First-principles data

Within r²SCAN, Ga₅Sb₃Te₃ in Pmm2, #25 is found to have a heat of formation of -0.30 eV atom⁻¹.
BaSrNF in R3m was studied in MS0, where its heat of formation equals -1.87 eV atom⁻¹.
Within GGA-PBEsol, ZrNiGe half-Heusler is found to have a heat of formation of -0.84 eV atom⁻¹.
NbRhPtCu in I-4m2, #119 was studied in rMS-RPBEl, where its heat of formation equals -0.54 eV atom⁻¹.